formula; symmetry; case; theory; near-Fermi-level density of states (DOS, window half-width ≈ 0.2 eV) [states/eV per atom]
Au2ZnAl2; Pmmn; (010) slab, 4.3 Å thick; r²SCAN+D3(BJ); 0.380